{"compound": "monoclinic Rb₂CuVO₄", "space_group": "C2/c", "method": "DFT-r2SCAN", "magnetic moment per atom [μB per atom]": 0.00}
{"compound": "NiMoO3", "space_group": "P-1", "method": "DFT-r2SCAN", "magnetic moment per atom [μB per atom]": 0.00}